compound, symmetry, method, result
TeP2O6F2, "P-3, No. 147", SevenNet-l3i5+D3(BJ) (machine-learned potential), VRH shear modulus G 16.60 GPa; Young's modulus E in the Hill approximation 40.02 GPa; elastic modulus C11 54.27 GPa; elastic modulus C12 6.10 GPa; elastic modulus C13 13.44 GPa; elastic modulus C33 32.45 GPa
Fe5Co2Ni5, "C2/m, No. 12", MACE-MPA-0 (machine-learned potential), cell volume per atom 11.4 Å3/atom